Calculated properties

Formula; Space group; Theory; Result
Lu3Sc4MgIr8; Pmmm, orthorhombic; r²SCAN; "plasma energy in r2SCAN 4.72 eV; resistivity at 300 K of a square wire 8 nm wide in r2SCAN 13.6 μΩ cm; phonon-limited resistivity at 77 K by Ziman's formula in r2SCAN 0.45 μΩ cm; Drude lifetime of the electrons at 300 K 84.1 fs; rise of the phonon-limited resistivity with temperature at 300 K in r2SCAN 0.359 % per K; ratio of the highest to the lowest resistivity by direction in r2SCAN 1.05"
Mn2Ni8Ga3Al2Si; R-3m, rhombohedral; Meep, on r²SCAN; "contrast of the mask's dense lines 96.2 %; mask's difference in best focus between two pitches 5.8 nm"
V2CrMnSi; R3m, rhombohedral; r²SCAN; "largest atomic moment 2.25 μB; magnetisation 0.00 T"
NiPd4In5; P4/mmm; r²SCAN, from the optical spectrum; plasma energy of the free electrons 7.41 eV
La2Ge; I4/mmm, tetragonal; r²SCAN; "largest atomic moment 0.13 μB; magnetisation 0.06 T; size of the spin polarisation at Fermi level 8 %"
Cs6PdTa4F28; P-1, triclinic; r²SCAN+rVV10; net magnetic moment 0.00 μB per atom
TlSbTeSe; R3m, rhombohedral; r²SCAN; net magnetic moment 0.00 μB per atom
CaLa2Bi2HfO4; Amm2; r²SCAN; "density 7.64 g/cm³; energy above competing phases 106 meV/atom; cohesive energy 5.94 eV/atom; states at Fermi level 0.14 per eV per atom"
Cs7Cu7O12(O2)2; Cmcm, orthorhombic; Boltzmann equation in r²SCAN+U; "share of the lattice thermal conductivity that is tunnelling between modes at 300 K by the Boltzmann equation in r2SCAN+U 44.62 %; mean width of the phonons, as a share of their frequency, at 300 K by the Boltzmann equation in r2SCAN+U 6.44 %; mean lattice thermal conductivity in r2SCAN+U at 300 K 0.54 W/(m K)"
TbCu2Ge2; I4/mmm, tetragonal; r²SCAN; volume 16.7 Å³ per atom
LiInSb4; Pnma, orthorhombic; HSE; computed least direct gap 0.74 eV
In4P2Te3; Imm2, orthorhombic; HSE; computed band gap 0.45 eV